First-principles data

[r2SCAN meta-GGA] orthorhombic Ti-Al compound TiAl12 in Cmmm, No. 65: shear modulus = 53 GPa, Young's modulus = 135 GPa